{"compound": "Ti₆BSi₂", "space_group": "P6̄2m", "method": "HSE06", "density of electronic states g(E) within roughly 0.2 eV on either side of the Fermi level [states/eV per atom]": 0.412}
{"compound": "HfRuIrAl", "space_group": "F4̄3m", "system": "cell parameters taken from TiRuIrAl", "method": "rev-vdW-DF2", "remark": "without LO-TO splitting", "highest Γ-point phonon frequency [1/cm]": 331}